Calculated properties

crystal  symmetry  system  theory  ground-state partial charge on hafnium from Bader analysis [e]  change in Hf Bader charge relative to the perfect crystal [e]
monoclinic HfO2  P21/c, monoclinic  F substituting for O paired with Lu substituting for Hf, charge 0, on the O site with 3 Hf at 2.04 to 2.14 Å, atom: Hf with 6 O at 2.03 to 2.22 Å and 1 F at 2.11 Å, 2.1 Å from the defect  r2SCAN meta-GGA  2.66  0.00